Relaxed structures from a DFT study of interstitial O near the interface of amorphous HfO2 on amorphous In3GaZn2O8

They can include metastable forms and reference structures, such as a clean host or a free molecule. Learned potentials proposed many of the starting structures, and made any amorphous part.

A periodic cell (Ga10Hf40In30O161Zn20, charge -1, net moment 1 μB), relaxed in r2SCAN:
261
Lattice="11 0 0 0 11 0 0 0 26.6804" pbc="T T T"
O 7.942 0.953 0.003
In 1.722 9.251 0.242
O 4.353 5.716 0.328
O 4.978 0.044 0.59
O 3.451 8.242 0.734
Ga 0.84 4.081 0.778
O 10.53 5.402 0.941
In 9.639 1.822 0.958
Zn 5.042 1.901 1.102
O 0.426 7.772 1.127
Zn 6.906 7.396 1.438
O 7.002 5.31 1.452
O 7.434 9.651 1.479
O 8.858 7.34 1.583
In 9.617 9.398 1.791
O 0.581 2.6 1.934
O 0.698 10.209 1.896
In 1.888 0.945 1.981
O 1.945 5.039 2.022
In 4.842 9.49 1.953
In 3.654 6.496 2.098
Zn 7.203 0.433 2.22
In 8.886 5.266 2.341
O 3.555 2.165 2.445
Ga 0.733 6.45 2.42
O 9.225 0.41 2.498
O 6.414 2.281 2.527
Zn 5.92 4.125 2.469
O 9.14 3.202 2.772
O 5.378 7.603 2.772
O 3.117 10.407 2.956
Zn 3.021 3.799 3.324
O 2.118 7.329 3.313
O 4.593 5.019 3.485
O 5.789 10.704 3.528
O 10.505 5.921 3.683
In 1.528 9.24 3.7
Zn 4.25 0.85 3.829
O 10.261 9.083 3.891
Zn 7.746 2.421 3.969
In 10.986 3.376 3.99
O 7.886 5.62 4.245
O 0.681 1.271 4.272
In 9.938 0.12 4.519
In 5.762 6.577 4.665
In 9.231 7.374 4.67
O 1.845 3.924 4.821
O 7.277 8.093 4.888
O 8.003 0.691 4.96
In 6.633 9.948 5.308
O 3.498 1.346 5.484
O 9.783 3.651 5.647
O 7.042 3.092 5.683
O 3.835 6.909 5.687
O 1.84 9.294 5.76
Ga 8.079 4.646 5.857
In 1.536 1.168 6.224
In 2.603 5.267 6.22
O 4.737 9.709 6.327
O 6.306 5.506 6.367
O 10.655 0.037 6.522
Ga 3.347 8.47 6.522
O 9.892 7.935 6.555
Ga 4.252 0.412 6.898
Zn 5.487 3.587 6.867
In 7.619 1.425 6.968
Zn 0.313 9.169 6.976
O 7.446 10.349 7.203
O 5.557 1.571 7.418
O 3.815 4.231 7.502
O 8.809 5.309 7.452
O 1.004 5.534 7.469
In 10.571 3.977 7.666
O 2.723 0.3 7.891
O 0.848 2.258 7.919
Ga 9.134 7.05 7.937
O 9.073 2.322 8.086
Zn 6.351 6.059 8.173
O 2.839 8.089 8.261
In 10.312 0.574 8.561
O 7.527 7.551 8.747
O 6.328 4.074 8.803
O 0.493 9.755 8.858
Zn 1.464 6.721 8.968
In 7.018 9.671 9.091
Zn 2.125 1.934 9.35
O 10.405 7.014 9.279
Zn 5.412 1.306 9.427
In 2.637 9.793 9.511
In 4.306 4.454 9.556
O 4.966 10.375 9.587
O 7.282 1.19 9.702
O 9.048 10.02 9.725
In 8.012 3.35 9.753
O 10.042 4.232 9.796
O 5.265 6.424 9.819
O 3.979 2.436 9.881
O 2.64 5.636 10.224
Ga 10.506 8.79 10.249
O 10.428 1.195 10.517
O 2.308 0.448 10.731
O 1.327 8.004 10.697
Ga 9.798 5.899 10.774
In 7.005 7.055 10.998
In 3.749 7.183 11.104
O 1.647 2.954 11.178
O 8.001 5.249 11.163
O 6.643 9.087 11.163
In 8.528 0.552 11.251
O 9.161 7.652 11.327
In 10.601 3.024 11.597
O 3.539 9.148 11.575
Ga 5.146 10.123 11.564
Zn 0.766 0.379 11.85
O 8.488 2.682 11.767
In 3.555 1.916 11.927
O 4.057 4.07 12.08
In 2.027 4.778 12.103
O 10.802 9.686 12.064
O 5.43 0.894 12.217
O 10.867 5.231 12.169
O 5.392 6.752 12.528
In 1.344 8.341 12.773
Zn 8.045 4.205 12.903
O 8.077 10.691 13.048
In 9.134 8.787 13.099
O 10.81 1.499 13.15
O 2.59 6.581 13.164
Ga 4.979 5.095 13.264
O 2.599 0.988 13.556
O 5.208 9.852 13.641
O 6.394 4.088 13.797
O 1.219 3.907 13.947
O 10.713 7.495 13.861
Zn 5.873 8.046 13.959
O 7.723 7.68 14.051
Hf 6.353 0.427 14.221
Zn 3.381 10.361 14.322
O 9.203 4.581 14.403
Hf 10.978 5.58 14.371
O 2.248 8.767 14.641
Zn 9.768 0.703 14.667
Hf 1.177 2.011 14.701
O 4.309 5.288 14.996
O 5.195 1.932 15.095
Hf 3.134 6.998 15.336
O 8.072 0.437 15.404
O 0.471 10.93 15.364
Zn 8.29 6.702 15.559
O 4.903 7.965 15.637
O 10.423 2.411 15.665
Hf 5.811 3.895 15.779
O 1.492 5.902 15.811
O 5.818 10.747 16.126
O 2.456 2.372 16.232
O 10.01 5.95 16.24
O 3.091 10.73 16.258
O 7.488 2.812 16.377
Hf 9.263 3.866 16.431
O 6.944 5.451 16.378
Hf 1.355 9.748 16.686
Hf 4.338 1.179 16.855
O 7.673 7.924 17.034
O 2.487 7.84 17.243
Hf 5.835 8.926 17.163
Hf 7.825 0.935 17.328
O 4.65 3.402 17.348
O 10.804 8.293 17.353
O 0.155 4.115 17.582
Hf 0.662 6.425 17.64
O 9.518 10.707 17.672
Hf 2.041 3.318 17.921
O 8.645 4.671 18.206
O 5.969 1.276 18.306
O 9.253 2.099 18.26
Hf 7.094 6.038 18.345
Hf 9.063 8.826 18.336
O 5.32 7.4 18.395
O 4.511 9.938 18.44
O 7.238 10.032 18.414
O 1.307 10.703 18.468
O 3.381 1.87 18.685
O 2.2 5.195 18.697
O 0.904 2.157 19.137
Hf 10.501 0.573 19.263
O 5.987 4.828 19.33
Hf 5.258 3.007 19.448
Hf 10.074 3.704 19.436
Hf 3.633 8.185 19.376
O 10.703 5.904 19.485
O 8.353 7.216 19.496
O 1.533 7.747 19.749
O 10.101 9.467 19.961
Hf 5.939 10.717 19.968
Hf 2.521 0.69 20.124
O 6.855 2.45 20.494
Hf 1.564 5.811 20.628
O 3.663 6.571 20.615
O 4.557 1.019 20.749
O 9.837 1.985 20.725
O 8.722 4.535 20.718
O 2.746 9.742 20.737
O 5.081 9.037 20.771
O 0.65 0.21 21.027
O 0.496 4.032 21.035
O 4.3 3.682 21.126
Hf 9.328 6.375 21.139
O 7.566 10.633 21.078
Hf 0.744 9.093 21.244
O 2.308 1.975 21.719
O 0.141 6.996 21.882
Hf 7.54 3.468 21.992
Hf 0.329 2.184 22.1
O 8.058 7.599 22.118
Hf 4.434 5.51 22.192
O 6.45 5.174 22.4
O 2.298 5.633 22.518
Hf 4.063 9.181 22.601
Hf 8.095 9.556 22.615
Hf 4.154 2.177 22.674
O 2.045 8.559 22.833
O 10.224 9.418 22.792
O 6.111 9.591 23.002
O 8.925 5.354 23.07
O 4.008 0.123 23.163
O 6.213 2.33 23.241
O 8.919 2.62 23.31
O 4.742 7.295 23.297
O 4.086 4.085 23.621
O 0.605 0.696 23.728
O 0.452 3.281 23.835
Hf 7.348 6.53 23.825
Hf 1.407 6.878 23.81
O 8.566 10.911 24.25
O 7.479 8.501 24.448
O 3.24 1.946 24.637
Hf 9.73 4.236 24.593
Hf 10.485 10.248 24.65
Hf 7.522 1.706 24.708
O 10.983 5.927 24.915
O 3.803 9.211 24.889
O 5.832 5.821 25.033
O 6.104 0.254 25.054
O 2.817 6.278 25.073
O 0.592 8.517 25.23
Hf 4.105 0.152 25.286
Hf 1.161 1.91 25.28
O 8.051 3.488 25.529
O 8.501 6.12 25.517
Hf 3.845 4.28 25.592
Hf 4.506 7.362 25.574
Hf 7.295 9.871 26.087
O 10.82 0.584 26.184
O 10.608 3.139 26.225
O 2.165 3.511 26.329
Zn 6.762 4.671 26.336
O 9.328 9.164 26.253
O 5.309 3.163 26.378
Hf 10.071 7.121 26.351
O 2.353 0.321 26.505
O 6.001 8.325 26.616

A periodic cell (Ga10Hf40In30O161Zn20, charge -2), relaxed in r2SCAN:
261
Lattice="11 0 0 0 11 0 0 0 26.6804" pbc="T T T"
O 5.18 3.309 0.022
O 2.671 1.144 0.215
O 4.313 5.81 0.341
In 1.675 9.219 0.269
O 5.022 10.912 0.493
Ga 0.794 4.143 0.71
O 3.477 8.321 0.699
O 10.405 5.443 0.889
Zn 4.528 1.778 1.009
In 9.624 1.852 0.954
O 0.29 7.803 1.144
O 7.004 5.389 1.392
O 7.409 9.69 1.448
Zn 6.917 7.501 1.59
In 9.612 9.415 1.793
O 0.742 10.233 1.883
Zn 7.126 0.518 2.049
O 0.505 2.751 1.959
Zn 5.709 4.034 1.959
O 1.903 5.114 1.952
In 3.624 6.556 2.115
In 4.777 9.562 2.051
In 1.781 1.062 2.174
O 8.76 7.448 2.254
In 8.809 5.231 2.382
Ga 0.672 6.47 2.418
O 9.211 0.419 2.46
O 6.267 2.228 2.483
O 3.482 2.241 2.647
O 9.036 3.177 2.796
O 5.316 7.673 2.818
O 3.104 10.477 3.051
O 4.638 5.033 3.332
O 2.059 7.386 3.268
Zn 3.008 3.929 3.376
O 5.782 10.724 3.561
O 10.525 5.791 3.682
In 1.516 9.29 3.742
Zn 4.319 0.955 3.874
Zn 7.543 2.422 3.916
O 10.31 9.179 3.941
In 10.933 3.505 3.986
O 0.669 1.329 4.245
O 7.867 5.595 4.298
In 9.898 0.207 4.483
In 9.139 7.432 4.501
In 5.747 6.49 4.636
O 1.818 3.963 4.86
O 7.959 0.695 4.953
O 7.187 8.042 4.999
In 6.611 9.932 5.315
O 3.491 1.357 5.538
O 7.012 3.074 5.699
O 9.769 3.636 5.691
O 3.801 6.876 5.676
O 1.841 9.273 5.803
Ga 8.061 4.621 5.877
In 1.523 1.209 6.212
In 2.582 5.261 6.282
O 6.243 5.455 6.386
O 4.727 9.694 6.377
O 10.651 0.07 6.495
O 9.855 7.881 6.46
Ga 3.348 8.44 6.536
Ga 4.231 0.393 6.926
In 7.618 1.419 6.945
Zn 5.458 3.56 6.883
Zn 0.231 9.162 6.899
O 7.457 10.344 7.212
O 5.554 1.543 7.44
O 3.78 4.184 7.544
O 8.751 5.278 7.501
O 0.981 5.527 7.522
In 10.549 3.969 7.681
O 2.7 0.309 7.923
O 0.837 2.26 7.931
Ga 9.121 7.04 7.878
O 9.055 2.299 8.108
Zn 6.369 6.037 8.171
O 2.875 8.056 8.292
In 10.313 0.564 8.547
O 7.527 7.547 8.743
O 6.316 4.051 8.832
O 0.464 9.724 8.813
Zn 1.456 6.729 8.988
In 7.009 9.662 9.087
Zn 2.142 1.911 9.337
O 10.37 7.013 9.258
Zn 5.411 1.288 9.431
In 2.607 9.777 9.496
In 4.312 4.439 9.576
O 4.952 10.356 9.609
O 7.271 1.177 9.743
O 9.039 10.011 9.738
In 8.005 3.328 9.764
O 10.042 4.215 9.809
O 5.282 6.407 9.831
O 3.982 2.417 9.902
O 2.652 5.638 10.241
Ga 10.489 8.776 10.227
O 10.434 1.181 10.512
O 2.308 0.423 10.739
O 1.311 8.006 10.679
Ga 9.799 5.888 10.761
In 7.021 7.048 10.987
In 3.778 7.181 11.098
O 1.658 2.941 11.19
O 8.007 5.237 11.171
O 6.637 9.074 11.168
In 8.538 0.535 11.257
O 9.164 7.638 11.336
In 10.611 3.012 11.591
O 3.526 9.13 11.614
Ga 5.139 10.107 11.57
Zn 0.761 0.363 11.839
O 8.504 2.668 11.783
In 3.56 1.898 11.932
O 4.07 4.058 12.091
In 2.039 4.772 12.103
O 10.808 9.673 12.065
O 5.431 0.869 12.243
O 10.878 5.23 12.165
O 5.413 6.749 12.543
In 1.372 8.343 12.759
Zn 8.065 4.199 12.907
In 9.154 8.773 13.103
O 8.088 10.675 13.057
O 10.831 1.483 13.152
O 2.601 6.576 13.167
Ga 4.996 5.089 13.264
O 2.626 0.975 13.571
O 5.228 9.829 13.667
O 6.413 4.088 13.805
O 1.239 3.904 13.949
O 10.742 7.497 13.862
Zn 5.893 8.025 13.992
O 7.748 7.686 14.084
Hf 6.379 0.401 14.225
Zn 3.405 10.351 14.331
O 9.229 4.571 14.404
Hf 0.001 5.582 14.364
O 2.27 8.759 14.646
Zn 9.801 0.686 14.679
Hf 1.2 2.009 14.692
O 4.33 5.286 14.999
O 5.234 1.917 15.102
Hf 3.16 6.994 15.339
O 8.101 0.441 15.41
O 0.505 10.917 15.375
Zn 8.317 6.709 15.587
O 10.452 2.397 15.66
O 4.93 7.96 15.684
Hf 5.839 3.894 15.783
O 1.516 5.901 15.802
O 2.486 2.352 16.219
O 10.035 5.949 16.236
O 5.872 10.73 16.157
O 3.141 10.7 16.279
O 7.512 2.815 16.382
Hf 9.297 3.853 16.425
O 6.954 5.463 16.384
Hf 1.392 9.725 16.685
Hf 4.371 1.174 16.852
O 7.696 7.945 17.059
O 2.513 7.825 17.244
Hf 5.86 8.927 17.21
Hf 7.844 0.929 17.335
O 4.654 3.403 17.341
O 10.83 8.287 17.374
O 0.196 4.112 17.565
Hf 0.692 6.415 17.639
O 9.53 10.687 17.682
Hf 2.088 3.313 17.903
O 9.293 2.095 18.225
O 8.679 4.667 18.191
O 5.987 1.266 18.288
Hf 7.121 6.019 18.357
O 5.358 7.389 18.437
Hf 9.092 8.807 18.368
O 4.551 9.914 18.513
O 7.28 10.032 18.528
O 1.339 10.67 18.468
O 3.409 1.855 18.673
O 2.238 5.193 18.682
O 0.946 2.143 19.102
Hf 10.548 0.572 19.241
O 6.027 4.787 19.321
Hf 5.284 2.972 19.44
Hf 10.114 3.692 19.419
Hf 3.67 8.174 19.411
O 10.728 5.905 19.469
O 8.378 7.187 19.507
O 1.565 7.74 19.739
O 10.081 9.471 20.016
Hf 2.557 0.675 20.12
Hf 5.982 10.707 20.063
O 6.894 2.386 20.459
Hf 1.593 5.789 20.613
O 3.693 6.564 20.627
O 4.576 1.024 20.727
O 9.88 1.956 20.682
O 8.758 4.501 20.701
O 2.781 9.717 20.748
O 5.149 9.045 20.893
O 0.691 0.181 21.006
O 0.526 4.034 20.99
O 4.344 3.66 21.119
Hf 9.359 6.337 21.152
Hf 0.782 9.079 21.225
O 7.407 10.637 21.423
O 2.341 1.942 21.711
O 0.174 6.973 21.869
Hf 7.554 3.436 21.964
Hf 0.349 2.17 22.114
O 8.145 7.642 22.098
Hf 4.463 5.463 22.195
O 6.482 5.157 22.335
O 2.33 5.581 22.487
Hf 4.022 9.101 22.64
Hf 4.202 2.13 22.675
Hf 8.343 9.556 22.721
O 2.087 8.492 22.824
O 10.364 9.418 22.835
O 4.154 0.034 23.12
O 8.899 5.368 23.068
O 6.253 2.319 23.202
O 8.968 2.584 23.216
O 5.014 7.293 23.16
O 4.144 4.045 23.627
O 0.44 0.849 23.704
Hf 7.254 6.601 23.73
O 0.513 3.331 23.779
Hf 1.403 6.796 23.8
O 7.309 8.661 24.235
O 8.706 10.897 24.314
O 3.26 1.884 24.536
Hf 9.787 4.13 24.486
Hf 7.566 1.627 24.66
O 4.116 9.121 24.761
Hf 10.774 10.244 24.751
O 6.102 0.222 24.94
O 10.979 5.808 24.874
O 5.8 5.756 25
O 2.917 6.323 24.966
O 0.517 8.26 25.191
O 1.879 10.466 25.238
Hf 3.963 0.075 25.305
Hf 1.277 1.859 25.357
O 8.033 3.476 25.416
O 8.406 6.312 25.467
Hf 3.875 4.366 25.595
Hf 4.606 7.368 25.635
Hf 7.286 9.876 26.048
O 10.598 3.13 26.187
O 2.091 3.724 26.151
Hf 10.103 7.072 26.224
O 10.852 0.6 26.306
Zn 6.981 4.83 26.25
O 9.324 9.1 26.266
O 7.916 0.967 26.65
O 6.183 8.187 26.57

A periodic cell (Ga10Hf40In30O161Zn20, charge -2), relaxed in r2SCAN:
261
Lattice="11 0 0 0 11 0 0 0 26.6804" pbc="T T T"
O 5.179 3.297 0.019
O 2.684 1.112 0.208
In 1.695 9.214 0.241
O 4.32 5.803 0.331
O 5.05 10.906 0.478
Ga 0.818 4.113 0.715
O 3.493 8.314 0.702
In 9.624 1.843 0.945
O 10.466 5.397 0.925
Zn 4.53 1.761 0.998
O 0.403 7.773 1.124
O 6.992 5.332 1.402
Zn 6.921 7.432 1.474
O 7.392 9.676 1.454
O 8.859 7.36 1.694
In 9.596 9.422 1.761
O 0.737 10.211 1.885
Zn 7.126 0.509 2.044
O 0.517 2.718 1.959
Zn 5.704 3.999 1.982
O 1.934 5.074 1.974
In 4.824 9.537 2.026
In 3.643 6.54 2.109
In 1.793 1.032 2.162
In 8.83 5.237 2.347
Ga 0.707 6.448 2.402
O 9.212 0.413 2.462
O 6.274 2.207 2.5
O 3.49 2.22 2.64
O 9.053 3.184 2.795
O 5.369 7.637 2.776
O 3.124 10.445 3.023
O 4.647 5.018 3.348
O 2.092 7.339 3.302
Zn 3.016 3.909 3.374
O 5.791 10.704 3.563
O 10.511 5.869 3.676
In 1.531 9.253 3.7
Zn 4.323 0.927 3.86
Zn 7.569 2.411 3.91
O 10.267 9.111 3.888
In 10.94 3.462 3.973
O 0.669 1.3 4.245
O 7.907 5.624 4.27
In 9.908 0.159 4.477
In 5.782 6.499 4.603
In 9.224 7.387 4.613
O 1.811 3.954 4.855
O 7.262 8.063 4.9
O 7.982 0.695 4.956
In 6.638 9.927 5.305
O 3.498 1.343 5.525
O 7.032 3.084 5.69
O 9.788 3.656 5.676
O 3.838 6.878 5.669
O 1.85 9.268 5.767
Ga 8.081 4.629 5.861
In 1.534 1.19 6.205
In 2.596 5.27 6.253
O 6.29 5.483 6.362
O 4.75 9.687 6.367
O 10.662 0.05 6.492
O 9.894 7.906 6.527
Ga 3.362 8.442 6.512
Ga 4.247 0.389 6.914
In 7.627 1.417 6.941
Zn 5.481 3.571 6.866
Zn 0.295 9.168 6.936
O 7.466 10.338 7.207
O 5.565 1.547 7.428
O 3.809 4.208 7.519
O 8.783 5.291 7.481
O 1.001 5.526 7.508
In 10.568 3.969 7.673
O 2.716 0.297 7.913
O 0.847 2.25 7.923
Ga 9.138 7.038 7.918
O 9.068 2.302 8.095
Zn 6.368 6.045 8.162
O 2.862 8.066 8.263
In 10.318 0.564 8.545
O 7.534 7.545 8.748
O 6.33 4.06 8.815
O 0.485 9.738 8.835
Zn 1.472 6.724 8.981
In 7.02 9.664 9.088
Zn 2.147 1.905 9.334
O 10.396 7.008 9.278
Zn 5.419 1.291 9.422
In 2.634 9.774 9.501
In 4.318 4.442 9.561
O 4.967 10.36 9.604
O 7.282 1.178 9.732
O 9.051 10.009 9.733
In 8.015 3.33 9.756
O 10.047 4.216 9.803
O 5.283 6.412 9.826
O 3.989 2.421 9.891
O 2.658 5.632 10.236
Ga 10.505 8.78 10.237
O 10.438 1.181 10.509
O 2.319 0.425 10.736
O 1.334 8.007 10.683
Ga 9.804 5.886 10.771
In 7.022 7.048 10.991
In 3.777 7.173 11.11
O 1.662 2.939 11.184
O 8.01 5.237 11.17
O 6.652 9.078 11.169
In 8.543 0.536 11.256
O 9.167 7.638 11.336
In 10.615 3.01 11.591
O 3.545 9.131 11.601
Ga 5.153 10.109 11.571
Zn 0.77 0.365 11.837
O 8.505 2.669 11.775
In 3.567 1.899 11.928
O 4.074 4.057 12.088
In 2.043 4.767 12.103
O 10.813 9.672 12.062
O 5.439 0.873 12.239
O 10.883 5.225 12.166
O 5.418 6.747 12.544
In 1.371 8.338 12.763
Zn 8.062 4.193 12.907
O 10.83 1.48 13.149
In 9.153 8.774 13.104
O 8.098 10.681 13.061
O 2.608 6.573 13.159
Ga 4.997 5.087 13.266
O 2.625 0.975 13.566
O 5.231 9.832 13.666
O 6.411 4.084 13.807
O 1.238 3.9 13.947
O 10.74 7.492 13.858
Zn 5.893 8.027 13.997
O 7.747 7.684 14.081
Hf 6.376 0.407 14.232
Zn 3.405 10.353 14.334
O 9.23 4.562 14.402
Hf 10.998 5.577 14.367
O 2.274 8.757 14.638
Zn 9.795 0.683 14.678
Hf 1.197 2.004 14.694
O 4.326 5.287 14.997
O 5.224 1.917 15.102
Hf 3.155 6.995 15.343
O 8.094 0.442 15.415
O 0.498 10.911 15.371
Zn 8.311 6.713 15.591
O 10.449 2.393 15.66
O 4.924 7.962 15.684
Hf 5.832 3.895 15.787
O 1.512 5.899 15.802
O 2.476 2.352 16.223
O 10.029 5.949 16.232
O 5.861 10.733 16.159
O 3.132 10.701 16.28
O 7.504 2.817 16.382
Hf 9.292 3.85 16.426
O 6.943 5.468 16.381
Hf 1.383 9.726 16.693
Hf 4.36 1.177 16.857
O 7.686 7.95 17.058
O 2.5 7.828 17.241
Hf 5.85 8.93 17.215
Hf 7.834 0.932 17.341
O 4.643 3.403 17.34
O 10.82 8.288 17.377
O 0.188 4.114 17.565
Hf 0.684 6.415 17.644
O 9.518 10.691 17.687
Hf 2.078 3.317 17.908
O 9.283 2.102 18.224
O 8.671 4.673 18.186
O 5.977 1.27 18.292
Hf 7.112 6.022 18.356
O 5.346 7.392 18.438
Hf 9.082 8.81 18.371
O 4.537 9.916 18.516
O 7.265 10.033 18.53
O 1.327 10.674 18.47
O 3.397 1.857 18.676
O 2.226 5.197 18.688
O 0.935 2.147 19.106
Hf 10.535 0.577 19.247
O 6.015 4.791 19.313
Hf 5.272 2.977 19.446
Hf 10.103 3.699 19.421
Hf 3.661 8.176 19.423
O 10.716 5.911 19.469
O 8.364 7.193 19.506
O 1.556 7.744 19.746
O 10.066 9.475 20.02
Hf 2.54 0.683 20.128
Hf 5.963 10.706 20.065
O 6.881 2.399 20.465
Hf 1.579 5.796 20.628
O 3.682 6.566 20.636
O 4.563 1.029 20.73
O 9.866 1.964 20.681
O 8.74 4.51 20.693
O 2.764 9.723 20.758
O 5.128 9.043 20.898
O 0.675 0.186 21.009
O 0.51 4.041 20.993
O 4.329 3.669 21.121
Hf 9.343 6.342 21.154
Hf 0.767 9.082 21.237
O 7.392 10.64 21.416
O 2.323 1.947 21.718
O 0.154 6.974 21.875
Hf 7.544 3.453 21.969
Hf 0.326 2.179 22.125
O 8.128 7.644 22.098
Hf 4.443 5.471 22.21
O 6.466 5.171 22.338
O 2.308 5.6 22.503
Hf 3.989 9.102 22.644
Hf 4.19 2.134 22.674
Hf 8.331 9.561 22.715
O 2.056 8.491 22.838
O 10.349 9.421 22.836
O 4.141 0.035 23.115
O 8.891 5.369 23.064
O 6.242 2.334 23.204
O 8.957 2.598 23.215
O 4.979 7.3 23.186
O 4.124 4.045 23.628
O 0.407 0.86 23.708
Hf 7.256 6.601 23.742
O 0.503 3.348 23.783
Hf 1.35 6.795 23.836
O 7.309 8.666 24.234
O 8.69 10.911 24.299
O 3.253 1.884 24.532
Hf 9.784 4.15 24.508
Hf 7.561 1.636 24.65
O 4.081 9.126 24.763
Hf 10.747 10.233 24.762
O 6.091 0.231 24.923
O 10.946 5.815 24.937
O 5.784 5.745 24.99
O 2.88 6.319 24.985
O 0.473 8.263 25.211
O 1.861 10.475 25.217
Hf 3.96 0.078 25.298
Hf 1.266 1.844 25.347
O 8.036 3.468 25.432
O 8.383 6.289 25.469
Hf 3.87 4.357 25.597
Hf 4.582 7.362 25.607
Hf 7.265 9.892 26.04
O 10.601 3.111 26.186
O 2.1 3.694 26.156
Zn 6.943 4.799 26.248
O 9.321 9.159 26.241
O 10.857 0.59 26.322
Hf 10.032 7.092 26.33
O 6.154 8.206 26.531
O 7.908 0.963 26.649
